DFT results

Q: What does mBJ give for orthorhombic Li₂SnO₃ (lithium tin oxide) (space group No. 36)?
A: The orientationally averaged effective hole mass (harmonic average) is 2.027 m_e.

Q: What does rMS-RPBEl give for Ag2GeSiSe4 (space group Fmm2)?
A: The orientationally averaged effective hole mass (harmonic average) is 0.584 m_e.

Q: What does DFT-PBEsol give for monoclinic Cs₃KRb₂Au₃Cl₃ (space group No. 8) (remark: doubtful)?
A: The orientationally averaged effective hole mass (harmonic average) is 3.529 m_e.

Task: estimate the DFT-r2SCAN result for triclinic HgAl₂SeTe₃ (space group No. 1).
Answer: orientationally averaged effective hole mass (harmonic average) 0.347 m_e